Computed values

Formula	Symmetry	Functional	Remark	Formation energy referenced to the I4/mmm phases of RbF2 and KF2 [meV per atom]
KRbF4 (potassium rubidium fluoride)	Cmmm	vdW-DF3-opt2	doubtful: the cell and its end members may not have kept one structure	8.047